Formula & System & Functional & Remark & Result \\
\hline
short-circuited SrVO3(001)/wurtzite AlN(0001)/SrVO3(001) capacitor with VO2-terminated electrodes & 8 cation planes thick, cubic perovskite SrVO3 strained to fit the film, abrupt single-domain model, planes counted from the interface that the polarization points away from & r²SCAN+rVV10 & not checked against measurements; an electrode reconstructed & density of states at the Fermi level in cation plane 7 0.00064 per eV per cation; density of states at the Fermi level in cation plane 8 0.0030 per eV per cation \\
MFM capacitor at 0 V (ferroelectric: tetragonal P4mm BaTiO3 (001), both electrodes: Ir (001)) & 17 cation planes thick, ending in BaO, fcc Ir strained to fit the film, abrupt single-domain model, planes counted from the interface that the polarization points away from & r²SCAN+rVV10 & not checked against measurements & density of states at the Fermi level in cation plane 7 1.4e-05 per eV per cation; density of states at the Fermi level in cation plane 8 6.2e-05 per eV per cation; density of states at the Fermi level in cation plane 9 4.4e-07 per eV per cation; density of states at the Fermi level in cation plane 10 3.2e-06 per eV per cation; density of states at the Fermi level in cation plane 11 6.1e-08 per eV per cation; density of states at the Fermi level in cation plane 12 2.3e-05 per eV per cation \\
a shorted capacitor of polar (Pca21) Hf0.5Zr0.5O2 (001) between Mo(110) electrodes & 8 cation planes thick, ordered alloy, at -1% biaxial strain, bcc Mo strained to fit the film, abrupt single-domain model, polarization counted from cubic fluorite, planes counted from the interface that the polarization points away from & r²SCAN+rVV10 & not checked against measurements & density of states at the Fermi level in cation plane 7 0.0067 per eV per cation; density of states at the Fermi level in cation plane 8 0.15 per eV per cation \\
wurtzite AlN(0001) capacitor with short-circuited Cr(110) electrodes & 8 cation planes thick, bcc Cr strained to fit the film, abrupt single-domain model, planes counted from the interface that the polarization points away from & r²SCAN+rVV10 & not checked against measurements & density of states at the Fermi level in cation plane 7 0.0059 per eV per cation; density of states at the Fermi level in cation plane 8 0.030 per eV per cation \\
a shorted capacitor of wurtzite GaN (0001) between Cu(111) electrodes & 8 cation planes thick, fcc Cu strained to fit the film, abrupt single-domain model, planes counted from the interface that the polarization points away from & r²SCAN+rVV10 & not checked against measurements & density of states at the Fermi level in cation plane 7 0.015 per eV per cation; density of states at the Fermi level in cation plane 8 0.076 per eV per cation \\
MFM capacitor of P4mm-phase BaTiO3 (001) with its O-terminated RuO2(110) top and bottom electrodes shorted & 11 cation planes thick, ending in BaO, rutile RuO2 strained to fit the film, single domain, planes counted from the interface that the polarization points away from & r²SCAN+rVV10 & not checked against measurements; an interface reacted & density of states at the Fermi level in cation plane 7 1.5e-06 per eV per cation; density of states at the Fermi level in cation plane 8 0.00014 per eV per cation; density of states at the Fermi level in cation plane 9 0.00010 per eV per cation; density of states at the Fermi level in cation plane 10 0.0030 per eV per cation; density of states at the Fermi level in cation plane 11 0.014 per eV per cation \\
short-circuited Ru(0001)/wurtzite ZnO(0001)/Ru(0001) capacitor & 8 cation planes thick, hcp Ru strained to fit the film, abrupt single-domain model, planes counted from the interface that the polarization points away from & r²SCAN+rVV10 & not checked against measurements & density of states at the Fermi level in cation plane 7 0.017 per eV per cation; density of states at the Fermi level in cation plane 8 0.094 per eV per cation \\
short-circuited IrO2(100)/Pca2_1-Hf0.5Zr0.5O2(001)/IrO2(100) heterostructure with each electrode terminated by its O plane & 8 cation planes thick, ordered alloy, rutile IrO2 strained to fit the film, abrupt single-domain model, polarization counted from cubic fluorite, polarized from bottom to top, with one O moved from the film's outermost layer into the electrode at the top interface, one per 79 Å², neutral cell, planes counted from the interface that the polarization points away from & r²SCAN+rVV10 & not checked against measurements; an electrode reconstructed; the film became distorted at an interface & density of states at the Fermi level in cation plane 7 0.0020 per eV per cation; density of states at the Fermi level in cation plane 8 0.046 per eV per cation \\
a shorted capacitor of wurtzite Al0.67Sc0.33N (0001) between Pt(111) electrodes & 12 cation planes thick, ordered alloy with zigzag chains of the rarer cation, fcc Pt strained to fit the film, abrupt single-domain model, planes counted from the interface that the polarization points away from & r²SCAN+rVV10 & not checked against measurements & density of states at the Fermi level in cation plane 7 1.2e-05 per eV per cation; density of states at the Fermi level in cation plane 8 3.5e-05 per eV per cation; density of states at the Fermi level in cation plane 9 0.00034 per eV per cation; density of states at the Fermi level in cation plane 10 0.00082 per eV per cation; density of states at the Fermi level in cation plane 11 0.010 per eV per cation; density of states at the Fermi level in cation plane 12 0.017 per eV per cation \\
short-circuited NbN(111)/wz-Al0.75Y0.25N(0001)/NbN(111) heterostructure with each electrode terminated by its Nb plane & t = 8 cation layers, ordered zigzag chains of minority cations, NbN (B1) strained to film, monodomain, abrupt interfaces, layers numbered along +P & r²SCAN+rVV10 & not checked against measurements; the electrode is strained by up to 7.4%; an electrode reconstructed & density of states at the Fermi level in cation plane 7 0.0064 per eV per cation; density of states at the Fermi level in cation plane 8 0.038 per eV per cation \\
a shorted capacitor of tetragonal (P4mm) BaTiO3 (001) between Pt(001) electrodes & 17 cation planes thick, ending in TiO2, at -1% biaxial strain, fcc Pt strained to fit the film, abrupt single-domain model, planes counted from the interface that the polarization points away from & r²SCAN+rVV10 & not checked against measurements & density of states at the Fermi level in cation plane 7 0.00022 per eV per cation; density of states at the Fermi level in cation plane 8 1.3e-05 per eV per cation; density of states at the Fermi level in cation plane 9 0.0017 per eV per cation; density of states at the Fermi level in cation plane 10 0.00011 per eV per cation; density of states at the Fermi level in cation plane 11 0.017 per eV per cation; density of states at the Fermi level in cation plane 12 0.00069 per eV per cation \\
MFM capacitor at 0 V (ferroelectric: tetragonal P4mm PbZr0.5Ti0.5O3 (001), both electrodes: Ag (001)) & 17 cation planes thick, ending in (Zr,Ti)O2, ordered alloy, fcc Ag strained to fit the film, abrupt single-domain model, planes counted from the interface that the polarization points away from & r²SCAN+rVV10 & not checked against measurements & density of states at the Fermi level in cation plane 7 5.6e-07 per eV per cation; density of states at the Fermi level in cation plane 8 4e-08 per eV per cation; density of states at the Fermi level in cation plane 9 1.7e-07 per eV per cation; density of states at the Fermi level in cation plane 10 6.3e-08 per eV per cation; density of states at the Fermi level in cation plane 11 2.8e-06 per eV per cation; density of states at the Fermi level in cation plane 12 1.8e-06 per eV per cation \\
a shorted capacitor of tetragonal (P4mm) PbTiO3 (001) between Pt(001) electrodes & 9 cation planes thick, ending in TiO2, fcc Pt strained to fit the film, abrupt single-domain model, planes counted from the interface that the polarization points away from & r²SCAN+rVV10 & not checked against measurements & density of states at the Fermi level in cation plane 7 0.023 per eV per cation; density of states at the Fermi level in cation plane 8 0.042 per eV per cation; density of states at the Fermi level in cation plane 9 0.20 per eV per cation \\
P4mm BaTiO3(001) ferroelectric capacitor with RuO2-terminated SrRuO3(001) top and bottom electrodes in short circuit & 17 cation planes thick, ending in BaO, cubic perovskite SrRuO3 strained to fit the film, abrupt single-domain model, with La in place of all the outermost cations at its top interface, polarized away from the top interface, planes counted from the interface that the polarization points away from & r²SCAN+rVV10 & not checked against measurements & density of states at the Fermi level in cation plane 7 2.7e-06 per eV per cation; density of states at the Fermi level in cation plane 8 8.1e-06 per eV per cation; density of states at the Fermi level in cation plane 9 2.2e-07 per eV per cation; density of states at the Fermi level in cation plane 10 1.8e-05 per eV per cation; density of states at the Fermi level in cation plane 11 1.5e-06 per eV per cation; density of states at the Fermi level in cation plane 12 0.00029 per eV per cation \\
short-circuited TiN(111)/Pca2_1-Hf0.5Zr0.5O2(001)/TiN(111) heterostructure with each electrode terminated by its Ti plane & 8 cation planes thick, ordered alloy, rock-salt TiN strained to fit the film, abrupt single-domain model, polarization counted from cubic fluorite, with 1 O removed for each outermost cation at its top interface, polarized toward the top interface, planes counted from the interface that the polarization points away from & r²SCAN+rVV10 & not checked against measurements & density of states at the Fermi level in cation plane 7 0.20 per eV per cation; density of states at the Fermi level in cation plane 8 0.56 per eV per cation \\
a shorted capacitor of tetragonal (P4mm) BaTiO3 (001) between TiN(001) electrodes & 16 cation planes thick, ending in TiO2 below and BaO above, rock-salt TiN strained to fit the film, abrupt single-domain model, polarized toward the top interface, planes counted from the interface that the polarization points away from & r²SCAN+rVV10 & not checked against measurements; the electrode is strained by up to 6.1% & density of states at the Fermi level in cation plane 7 0.064 per eV per cation; density of states at the Fermi level in cation plane 8 0.0011 per eV per cation; density of states at the Fermi level in cation plane 9 0.096 per eV per cation; density of states at the Fermi level in cation plane 10 0.0016 per eV per cation; density of states at the Fermi level in cation plane 11 0.15 per eV per cation; density of states at the Fermi level in cation plane 12 0.0024 per eV per cation \\
short-circuited CoAl(001)/wz-AlN(0001)/CoAl(001) heterostructure with each electrode terminated by its Co plane & CsCl-structure CoAl strained onto a film of 8 cation planes, atomically abrupt contacts, single-domain state, plane numbering follows the polarization direction & r²SCAN+rVV10 & not checked against measurements & density of states at the Fermi level in cation plane 7 0.014 per eV per cation; density of states at the Fermi level in cation plane 8 0.026 per eV per cation \\
a shorted capacitor of polar (Pca21) Hf0.5Zr0.5O2 (001) between W(001) electrodes & 8 cation planes thick, ordered alloy, bcc W strained to fit the film, abrupt single-domain model, polarization counted from cubic fluorite, planes counted from the interface that the polarization points away from & r²SCAN+rVV10 & not checked against measurements; the electrode is strained by up to 5.2% & density of states at the Fermi level in cation plane 7 0.012 per eV per cation; density of states at the Fermi level in cation plane 8 0.23 per eV per cation \\
P4mm PbTiO3(001) ferroelectric capacitor with RuO2-terminated SrRuO3(001) top and bottom electrodes in short circuit & 17 cation planes thick, ending in PbO, cubic perovskite SrRuO3 strained to fit the film, abrupt single-domain model, with Ba in place of all the outermost cations at its top interface, polarized toward the top interface, planes counted from the interface that the polarization points away from & r²SCAN+rVV10 & not checked against measurements & density of states at the Fermi level in cation plane 7 1.1e-06 per eV per cation; density of states at the Fermi level in cation plane 8 1.3e-06 per eV per cation; density of states at the Fermi level in cation plane 9 1.9e-06 per eV per cation; density of states at the Fermi level in cation plane 10 7.3e-06 per eV per cation; density of states at the Fermi level in cation plane 11 1.5e-05 per eV per cation; density of states at the Fermi level in cation plane 12 0.00020 per eV per cation \\
a shorted capacitor of polar (Pca21) HfO2 (001) between Nb(110) electrodes & 8 cation planes thick, bcc Nb strained to fit the film, abrupt single-domain model, polarization counted from cubic fluorite, planes counted from the interface that the polarization points away from & r²SCAN+rVV10 & not checked against measurements & density of states at the Fermi level in cation plane 7 0.011 per eV per cation; density of states at the Fermi level in cation plane 8 0.23 per eV per cation \\
wurtzite Al0.67Sc0.33N(0001) capacitor with short-circuited Al(111) electrodes & 8 cation planes thick, ordered alloy with zigzag chains of the rarer cation, fcc Al strained to fit the film, abrupt single-domain model, with 1/3 O added for each outermost cation at its top interface, polarized away from the top interface, planes counted from the interface that the polarization points away from & r²SCAN+rVV10 & not checked against measurements; an electrode reconstructed & density of states at the Fermi level in cation plane 7 0.0054 per eV per cation; density of states at the Fermi level in cation plane 8 0.041 per eV per cation \\
a shorted capacitor of wurtzite AlN (0001) between Al(001) electrodes & 8 cation planes thick, fcc Al strained to fit the film, abrupt single-domain model, planes counted from the interface that the polarization points away from & r²SCAN+rVV10 & not checked against measurements; an electrode reconstructed & density of states at the Fermi level in cation plane 7 0.0018 per eV per cation; density of states at the Fermi level in cation plane 8 0.019 per eV per cation \\
ferroelectric o-phase (Pca21) ZrO2 (001) layer between two grounded Cu (111) contacts & 8 cation planes thick, fcc Cu strained to fit the film, abrupt single-domain model, polarization counted from cubic fluorite, planes counted from the interface that the polarization points away from & r²SCAN+rVV10 & not checked against measurements & density of states at the Fermi level in cation plane 7 0.0046 per eV per cation; density of states at the Fermi level in cation plane 8 0.092 per eV per cation \\
a shorted capacitor of wurtzite Al0.75Sc0.25N (0001) between B-ended TiB2(0001) electrodes & 8 cation planes thick, ordered alloy with zigzag chains of the rarer cation, AlB2-type TiB2 strained to fit the film, abrupt single-domain model, planes counted from the interface that the polarization points away from & r²SCAN+rVV10 & not checked against measurements; the electrode is strained by up to 6.8% & density of states at the Fermi level in cation plane 7 0.0017 per eV per cation; density of states at the Fermi level in cation plane 8 0.014 per eV per cation \\